DFT results

Crystal  Symmetry  Theory  Average volume per atom [Å³/atom]
LuBiO3  R3c  r2SCANh  15.3
CsZnScSe3  Cmcm  HSE  28.6
BiMo2O7  P2/c  r²SCAN  13.3
ScZr2Al  P4/mmm  r²SCAN  21.0
Ba3Pt7Au8  Cmmm  r²SCAN  20.7
LaTh2GeSi4  Amm2  HSE  22.5
Cd27Te19Se8  F-43m  r2SCAN+rVV10  32.8
HgSnSe  Cmme  r2SCAN+rVV10  26.6